ordered ScSbS1.5Te1.5 (space group R-3m, No. 166) / rVV10 / mean density of states in a window of roughly ±0.2 eV centred on E_F 0.459 states/eV per atom